| Formula | Space group | Case | Theory | Remark | Result |
|---|---|---|---|---|---|
| a regular Si-O bond near the interface of SiO2 on Si0.75Ge0.25(001) strained to Si | - | 0.8 Å into the amorphous SiO2 from interface 1, total charge 0, reaction: Si-O + NH3 → Si-NH2 + H-O | r2SCAN + transition-state theory with a kT/h prefactor | one path at one site in one model; may include a change elsewhere in the stack; not checked against measurements | log10(k$_{f}$/s⁻¹) with zero-point energy correction at 125 °C -14.7; log10(k$_{f}$/s⁻¹) with zero-point energy correction at 400 °C -3.2; log10 of the ZPE-corrected reverse rate constant in s⁻¹ at 125 °C 9.3; log10 of the ZPE-corrected reverse rate constant in s⁻¹ at 400 °C 11.0 |
| Cu migration along the Σ9 (221)[1$\bar{1}$0] symmetrical tilt grain boundary in fcc Ir | - | - | PBEsol | the same calculation in r2SCAN missed its lab check | diffusion activation energy along [1$\bar{1}$0], including any defect formation 2.44 eV; diffusion activation energy along [11$\bar{4}$], including any defect formation 3.13 eV; activation energy difference relative to bulk diffusion, along the easiest direction -1.92 eV; segregation-corrected activation energy difference, Q$_{gb}$ + E$_{seg}$ − Q$_{bulk}$ (easiest direction) -2.14 eV |
| gaseous TiF2Cl2 | - | name: dichlorodifluorotitanium | binary-encounter-Bethe (BEB) theory on G0W0 levels//ωB97X-D3(BJ) | not checked against measurements | σ$_{ion}$ (total, electron impact, 15 eV) 0.832 Å²; σ$_{ion}$ (total, electron impact, 20 eV) 3.37 Å²; σ$_{ion}$ (total, electron impact, 30 eV) 7.19 Å²; σ$_{ion}$ (total, electron impact, 50 eV) 10.6 Å²; σ$_{ion}$ (total, electron impact, 70 eV) 11.6 Å²; σ$_{ion}$ (total, electron impact, 100 eV) 11.6 Å² |
| copper (Cu) | Fm$\bar{3}$m, #225 | ordered alloy with As on 1 of 16 Cu sites, Cu$_{15}$As, neutral, Im-3m symmetry | r²SCAN | - | mean a-axis lattice parameter in terms of the host cell 3.604 Å |
| amorphous indium gallium oxide with an atomic In:Ga ratio of 1:2 | - | O atom (of a hydroxyl; neighbours Ga at 1.90 Å (which has 4 O), Ga at 1.95 Å (5 O); H at 1.002 Å; 1.0 Å from the defect) at interstitial H (charge +1; as a hydroxyl; nearest metals Ga at 2.2 Å, Ga at 2.4 Å, Ga at 2.5 Å, In at 2.9 Å and Ga at 3.3 Å) | LAK on r2SCAN geometries | such values missed their lab check; a learned potential made the glass; the sign means little, as η is near 1 | ¹⁷O quadrupole coupling constant (C_Q) -4.94 MHz; quadrupolar asymmetry parameter η$_{Q}$ 1 |
| the reaction Ru(cymene)(chd)* → Ru(cyclo[CH2CHCHCHCHCH])(cymene)* + H* on Ru(0001) precovered with 7.5 O per nm² | - | 1.59 nm² cell, chd: 1,3-cyclohexadiene, cymene: p-cymene | harmonic transition-state theory on r2SCAN+rVV10//rev-vdW-DF2 | the same calculation in rev-vdW-DF2 missed its lab check on clean surfaces' barriers; includes a transfer of charge that depends on the cell, and is probably overstated; may be too fast, as any rise to the separated fragments isn't counted | log10(k$_{1}$/s⁻¹), forward step, T = 200 °C 9.3; log10(k$_{1}$/s⁻¹), forward step, T = 300 °C 9.9; log10(k$_{1}$/s⁻¹), forward step, T = 400 °C 10.3 |
| tetragonal AlGaSb$_{2}$ | P$\bar{4}$m2, #115 | Mn interstitial defect, chemically ordered alloy | r2SCAN+rVV10 with HSE06 band edges | a lower state may be missing; spin-orbit coupling matters here, and is left out; less sure for a partly filled d or f shell | trap level E$_{t}$ − E$_{v}$ (+/2+) 0.50 eV; trap depth E$_{c}$ − E$_{t}$ (+/2+) 0.59 eV |
| diamond cubic Si | Fd-3m | S on Si's site next to interstitial Ni, charge +1, spin 1/2, about C1 symmetry, nucleus: S with 1 Ni at 2.22 Å and 3 Si at 2.29 to 2.49 Å, part of the defect, 2.22 Å from the atom with the most spin | HSE06 | the isotropic part lacks core polarization | isotropic ³³S hyperfine constant 175 MHz; b(³³S) [A∥ = a + 2b] 3.30 MHz |
| free-standing (111)-cut slab of Pbca TiO$_{2}$ (brookite) containing 4 layers of metal atoms | - | indexed in a 9.2 × 5.4 × 5.1 Å basis, double-sided H$_{2}$O adsorption, 4 per side per 74 Å² cell | r2SCAN+rVV10 | not checked against measurements; sensitive to the arrangement of H | absolute vacuum-level difference between the two surfaces 0.00 eV; IE shift vs. bare film (from bulk E$_{v}$, avg. of both faces) -0.88 eV |
| zinc blende GeSi | - | pair made of a Ga dopant on a Si site and a H interstitial defect, chemically ordered alloy, total spin moment of 1 μ_B in the -1 charge state and 0 μ_B in the -2 charge state, with the -1 state in a metastable geometry | HSE06 | one charge is never the lowest (negative U); the pair isn't bound at some charges; depends on the cell's size; such values missed their lab check | photoluminescence linewidth at 0 K for recombination of a conduction-band electron with the defect in charge state -1 0.12 eV; FWHM at 0 K of the luminescence from hole capture by a centre of charge -2 0.09 eV |
| V on Zr's site in amorphous Zr41Si11N48 | - | mean over sites | RPBE on r2SCAN geometries | not checked against measurements; a learned potential made the glass | substitution energy with bulk V and bulk Zr as reference states 1.64 eV |
| SiH$_{3}$ on Mo(321) with 10.8 preadsorbed F atoms per nm² | - | supercell area of 1.11 nm² | optB88-vdW//rev-vdW-DF2 | the same calculation in rev-vdW-DF2 missed its lab check on clean surfaces; the layer rearranges into a higher form than its reference, and a lower one may exist | formation energy w.r.t. SiH$_{4}$(g) + H$_{2}$(g) -0.64 eV; weakening of adsorption relative to the clean surface (positive if weaker) 1.60 eV |
| wurtzite AlN | P63mc | Be on Al's site next to Mg on Al's site, charge -1, spin 1/2, about Cs symmetry, nucleus: N with 1 Be at 1.85 Å and 3 Al at 1.87 to 1.88 Å, 2.77 Å from the atom with the most spin | r2SCAN on HSE06 geometries | - | e²Qq/h (¹⁴N) 1.15 MHz; Voronoi spin population of the atom 0.138 electrons |
| gaseous NbCl5(PMe3) | - | name: pentachloro(trimethylphosphine)niobium | G0W0@ωB97X-D3(BJ)//ωB97X-D3(BJ) | not checked against measurements | binding energy of occupied level 1, counted from the highest, with levels of like energy grouped 9.8 eV; binding energy of occupied level 2, counted from the highest, with levels of like energy grouped 10.4 eV; binding energy of occupied level 3, counted from the highest, with levels of like energy grouped 11.1 eV; binding energy of occupied level 4, counted from the highest, with levels of like energy grouped 12.3 eV; binding energy of occupied level 5, counted from the highest, with levels of like energy grouped 12.7 eV; binding energy of occupied level 6, counted from the highest, with levels of like energy grouped 13.0 eV |
| amorphous In-Ga-Zn oxide (In:Ga:Zn = 3:1:2) | - | H atom (neighbours Ga at 1.60 Å (which has 3 O), In at 2.22 Å (4 O), In at 2.39 Å (5 O); nearest O at 2.49 and 2.71 Å) at an O vacancy holding one H (charge -1; as H on metal; the missing O was bonded to 3 In and 1 Ga; nearest metals In at 2.0 Å, Ga at 2.1 Å, In at 2.2 Å, In at 2.2 Å and Zn at 3.3 Å) | LAK on r2SCAN geometries | such values missed their lab check, which had only other elements; a learned potential made the glass; it may ionize in a larger cell; metals trap two of the electrons, and in HSE06 such forms are almost never as stable as charge +1 | NQCC C_Q for ²H 0.071 MHz; quadrupolar asymmetry parameter η$_{Q}$ 0.32 |
| amorphous Ga-Zn oxide (Ga:Zn = 5:1) | - | O atom (bonded to 3 Ga and 1 Zn; 2.90 Å from the defect) at an O vacancy holding two H (charge +2; as one H on metal and a hydroxyl; the missing O was bonded to 3 Ga; nearest metals Ga at 1.8 Å, Ga at 2.0 Å, Ga at 2.2 Å, Ga at 3.1 Å and Zn at 3.6 Å) | r²SCAN | such values missed their lab check; a learned potential made the glass | ¹⁷O quadrupole coupling constant (C_Q) -2.12 MHz; quadrupolar asymmetry parameter η$_{Q}$ 0.65 |
| Ge(100)-(2×1):H with one H on each dimer atom | - | etch step (*Ge)2(*GeH)GeI + I(g) → (*Ge)(*GeH)GeI2 + *Ge• (I• breaking the Ge-Ge back bond), 1.28 nm² supercell | rev-vdW-DF2//r2SCAN+rVV10 | not checked against measurements; without the halogen atom's spin-orbit coupling | adsorption energy before reaction (negative if bound) -0.69 eV |
| Si$_{3}$H$_{8}$* → SiH$_{3}$SiH$_{2}$SiH$_{2}$* + H* over Ni/Si-terminated NiSi(111) carrying 1.9 dmap/nm² | - | 1.54 nm² cell, dmap: 1-dimethylamino-2-propoxide | harmonic transition-state theory on RPBE//rev-vdW-DF2 | the layer has a lower arrangement that the search missed; getting through the layer probably has a higher barrier; no saddle, as the path falls straight to the products | log10 γ (reaction probability per gas-phase collision with the surface, no blocking by the layer, 300 °C) -9.1 |
| Sc substituting for Hf in free-standing monolayer 1T-HfS$_{2}$ | - | - | r2SCAN+rVV10 | - | favored charge state with the Fermi energy at the gap centre -1 e |
| 4H-silicon carbide | - | pair made of a Cl dopant on a C site and a vanadium dopant on a Si site, 4H polytype, charge 0, spin 1, on the quasi-cubic site of C and the quasi-cubic site of Si, about Cs symmetry, nucleus: V with 4 C at 1.98 to 2.46 Å and 1 Cl at 2.35 Å, part of the defect and with the most spin | r2SCAN on HSE06 geometries | transition-metal guests' couplings missed their lab check; the orbital term is left out, and may be large | isotropic part of the ⁵¹V A tensor -53.2 MHz; ⁵¹V anisotropic hyperfine coupling constant b (A$_{∥}$ = A$_{iso}$ + 2b) 36.9 MHz |
| amorphous gallium zinc oxide with an atomic Ga:Zn ratio of 1:5 | - | O atom (bonded to 3 Ga; 2.89 Å from the defect) at an O vacancy holding one H (charge +1; as H on metal; the missing O was bonded to 1 Ga and 3 Zn; nearest metals Ga at 1.8 Å, Zn at 2.1 Å, Zn at 2.6 Å, Zn at 2.8 Å and Ga at 3.2 Å) | HSE06 on r2SCAN geometries | such values missed their lab check; a learned potential made the glass | ¹⁷O quadrupole coupling constant (C_Q) 5.30 MHz |
| C-type yttria | - | Zn dopant on an Y site, charge -2, spin 1/2, on the Y site with 6 O at a mean 2.28 Å, about C1 symmetry, nucleus: Y with 6 O at 2.25 to 2.36 Å, 3.15 Å from the atom with the most spin | DD-PBE0 on HSE06 geometries | this charge is never the stable one; the isotropic part lacks core polarization | ⁸⁹Y Fermi contact coupling a$_{iso}$ -18.5 MHz; axial component b of the ⁸⁹Y hyperfine tensor (where A∥ = a + 2b) -2.34 MHz |
| amorphous In-Ga oxide (In:Ga = 1:5) | - | Ga atom (bonded to 4 O; to 5 O without the defect; 3.31 Å from the defect) at an O vacancy with two H 3.9 and 4.1 Å away (charge 0; as two H on metals; the missing O was bonded to 3 Ga; the metals nearest to the vacant site are Ga at 2.1 Å, Ga at 2.1 Å, Ga at 2.8 Å, Ga at 2.9 Å and Ga at 2.9 Å) | LAK on r2SCAN geometries | such values missed their lab check; a learned potential made the glass; includes a lasting rearrangement of the glass | ⁷¹Ga quadrupolar coupling constant C_Q 19.5 MHz |
| tetragonal titanium trialuminide (TiAl$_{3}$) | I4/mmm, #139 | D0₂₂, shear (010)/[100], all other stress components relaxed | r²SCAN | - | strain normal to the shear plane at 21% shear strain 6.9 %; strain normal to the shear plane at 24.5% shear strain 8.9 %; strain normal to the shear plane at 28% shear strain 11.2 % |